{"compound": "cristobalite-type BAsO4", "method": "PBE+D3", "calculated E_g [eV]": 4.4}
{"compound": "GeSb2Se4", "space_group": "R3m", "method": "HSEsol", "calculated E_g [eV]": 0.4}
{"compound": "Ce", "space_group": "Fm-3m, cubic", "method": "r2SCAN+SOC", "mean density of states in a window of roughly ±0.4 eV centred on E_F [states/eV per atom]": 2.354}
{"compound": "Au6AsPS6", "space_group": "R3, rhombohedral", "method": "PBEsol", "ρ [g/cm3]": 8.559, "mean nearest-neighbour distance [Å]": 2.272, "a-axis lattice constant [Å]": 10.53, "cell parameter along the c axis [Å]": 8.970, "average distance between As and its 3 nearest neighbours [Å]": 2.338, "average distance between P and its 3 nearest neighbours [Å]": 2.191}
{"compound": "theta-Al2O3", "system": "V_O^{0} (site 3 of 3), 30-atom supercell, O-rich conditions", "method": "r2SCAN", "energy of formation [eV]": 7.2}
{"compound": "rutile HfO2", "space_group": "P42/mnm, tetragonal", "method": "r2SCAN", "formation enthalpy [eV atom⁻¹]": -3.8, "measured": "HfO2 (monoclinic, P21/c): formation enthalpy -1144.7 kJ/mol (298 K)"}
{"compound": "rock-salt TaC", "system": "V_C^{0}, 32-atom supercell, Ta-rich conditions", "method": "MACE-MPA-0 (machine-learned potential)", "energy of formation [eV]": -1.0}
{"compound": "SiC", "space_group": "P63/mmc, hexagonal", "system": "(10-10)-oriented surface, 7.4-Å-thick slab", "method": "PBEsol", "γ_surf [J m⁻²]": 3.2, "measured": "SiC (hexagonal, P63mc): mean surface energy 3 J/m²"}
{"compound": "Ag2CuIn", "space_group": "P3m1, trigonal", "system": "(11-20)-oriented surface, 4.5-Å-thick slab", "method": "r2SCAN", "remark": "doubtful: it includes the strain energy of another functional's geometry", "γ_surf [J m⁻²]": 0.8}
{"compound": "Hf5CN4", "space_group": "I4/m", "system": "(110) surface, 20.4 Å film", "method": "r2SCAN", "remark": "doubtful: it includes the strain energy of another functional's geometry", "γ_surf [J m⁻²]": 2.3}
{"compound": "pyrite-type OsS2", "space_group": "Pa-3, cubic", "system": "(001)-oriented surface, 5.7-Å-thick slab", "method": "LDA", "remark": "doubtful: it includes the strain energy of another functional's geometry", "γ_surf [J m⁻²]": 1.8}
{"compound": "B4 MgO", "system": "V_Mg^{0}, 48-atom supercell, O-rich conditions", "method": "optB88-vdW", "remark": "doubtful: it includes the strain energy of another functional's geometry", "energy of formation [eV]": 3.2}